At the r2SCAN level, a neutral B interstitial in NbPt3 (space group I4/mmm) (36-atom cell) shows a greatest distance moved by any host atom of 0.190 Å. According to r2SCAN+D3(BJ), the neutral Nᵢ defect in trigonal I₃Zr (space group P3̄1m, No. 162) (supercell of 24 atoms) has a greatest distance moved by any host atom of 1.472 Å. According to PBEsol, the neutral Hᵢ defect in triclinic Al₅As₃Ga₂P₄ (space group P1, No. 1) (supercell of 28 atoms) has a greatest distance moved by any host atom of 0.491 Å. At the r2SCAN level, the neutral Hᵢ defect in tetragonal Hf₃N₅Ti₂ (space group I4/mmm, No. 139) (supercell of 50 atoms) shows a greatest distance moved by any host atom of 0.157 Å. At the r2SCAN level, a neutral Li interstitial in Mg2RuFeO6 (space group R3) (40-atom cell) (remark: doubtful) shows a greatest distance moved by any host atom of 0.285 Å. At the r2SCAN level, the neutral Nᵢ defect in tetragonal AuCu₂Pd₅ (space group I4/mmm, No. 139) (supercell of 32 atoms) shows a greatest distance moved by any host atom of 0.096 Å. According to r2SCAN, a neutral Cu interstitial in TiSiO4 (space group P63mc) (36-atom cell) has a greatest distance moved by any host atom of 0.108 Å. According to r2SCAN, the neutral Yᵢ defect in tetragonal AgPdY₂ (space group P4/mmm, No. 123) (supercell of 32 atoms) has a greatest distance moved by any host atom of 1.353 Å. At the r2SCAN level, a neutral N interstitial in Sr2Cu4GeAs3 (space group P-4m2) (30-atom cell) shows a greatest distance moved by any host atom of 0.328 Å. According to r2SCAN, the neutral Xeᵢ defect in rhombohedral CrF₆Tl (space group R3̄, No. 148) (supercell of 32 atoms) has a greatest distance moved by any host atom of 3.374 Å. At the r2SCAN level, the neutral Scᵢ defect in tetragonal Al₃GaSc₁₂ (space group P4/mmm, No. 123) (supercell of 32 atoms) shows a greatest distance moved by any host atom of 1.636 Å. At the r2SCAN level, the neutral Oᵢ defect in monoclinic Br₄InK₂Na (space group P2/m, No. 10) (supercell of 32 atoms) shows a greatest distance moved by any host atom of 0.694 Å. At the HSE06 level, the neutral Oᵢ defect in monoclinic Ge₃O₈Sn (space group C2/m, No. 12) (supercell of 36 atoms) shows a greatest distance moved by any host atom of 0.694 Å. At the r2SCAN level, the neutral Krᵢ defect in tetragonal As₃Au₅Ba₂ (space group P4̄m2, No. 115) (supercell of 30 atoms) shows a greatest distance moved by any host atom of 1.827 Å. At the r2SCAN level, the neutral Cᵢ defect in tetragonal C₄GaTi₈ (space group I4/m, No. 87) (supercell of 26 atoms) shows a greatest distance moved by any host atom of 0.312 Å. According to HSE06, the neutral Oᵢ defect in monoclinic O₂S₃Sb₂Sr₂ (space group C2/m, No. 12) (supercell of 27 atoms) has a greatest distance moved by any host atom of 0.591 Å. At the r2SCAN level, the neutral Ptᵢ defect in monoclinic PPt₆Y₂ (space group C2/m, No. 12) (supercell of 36 atoms) shows a greatest distance moved by any host atom of 0.348 Å. According to r2SCAN, the neutral Hᵢ defect in trigonal LaO₆PbSb (space group P312, No. 149) (supercell of 27 atoms) has a greatest distance moved by any host atom of 0.352 Å. According to PBEsol, the neutral Cᵢ defect in monoclinic AgCa₂Ga₅ (space group P2₁/m, No. 11) (supercell of 32 atoms) has a greatest distance moved by any host atom of 0.588 Å. At the r2SCAN level, the neutral Cᵢ defect in tetragonal Pd₆TaZn (space group P4/mmm, No. 123) (supercell of 32 atoms) shows a greatest distance moved by any host atom of 0.143 Å. At the r2SCAN level, the neutral Seᵢ defect in orthorhombic Cd₄HgSSe₄ (space group Imm2, No. 44) (supercell of 30 atoms) shows a greatest distance moved by any host atom of 0.921 Å. According to r2SCAN+D3(BJ), the neutral Sᵢ defect in rhombohedral S₈TaZr₃ (space group R3̄m, No. 166) (supercell of 24 atoms) has a greatest distance moved by any host atom of 0.824 Å. At the r2SCAN level, the neutral Nbᵢ defect in tetragonal Nb₂Ru₃Y (space group P4/mmm, No. 123) (supercell of 24 atoms) shows a greatest distance moved by any host atom of 0.887 Å. According to r2SCAN, the neutral Hᵢ defect in NaCl-type AsSn (supercell of 32 atoms) has a greatest distance moved by any host atom of 0.318 Å. According to r2SCAN, the neutral Xeᵢ defect in rhombohedral CaCl₆In₂Pb (space group R3, No. 146) (supercell of 30 atoms) has a greatest distance moved by any host atom of 3.053 Å. At the r2SCAN level, a neutral H interstitial in InGa3P3As (space group Amm2) (32-atom cell) shows a greatest distance moved by any host atom of 0.499 Å. At the r2SCAN+D3(BJ) level, a neutral Se interstitial in Sb4SSeTe4 (space group R3m) (40-atom cell) shows a greatest distance moved by any host atom of 0.297 Å. At the r2SCAN level, a neutral Si interstitial in Ge11SiC4 (space group Pm) (48-atom cell) shows a greatest distance moved by any host atom of 1.106 Å. According to r2SCAN, the neutral Neᵢ defect in rhombohedral Cl₆K₃Y (space group R3̄, No. 148) (supercell of 30 atoms) (remark: doubtful: the cell, or its vacuum, may be too small for this result) has a greatest distance moved by any host atom of 0.820 Å. According to r2SCAN, the neutral Cdᵢ defect in monoclinic CdSn₅Te₆ (space group C2/m, No. 12) (supercell of 36 atoms) has a greatest distance moved by any host atom of 0.419 Å. According to r2SCAN, a neutral Ag interstitial in Ag7Cu2 (space group C2/m) (36-atom cell) has a greatest distance moved by any host atom of 2.769 Å. According to r2SCAN, the neutral Oᵢ defect in tetragonal Cl₃CuRb (space group I4/mmm, No. 139) (supercell of 30 atoms) has a greatest distance moved by any host atom of 0.668 Å.